Computed values

[HISS] calcium diphosphate [C2/m]: minimum optical phonon frequency ω_min at the Γ point (imaginary modes negative) = 114.0 cm-1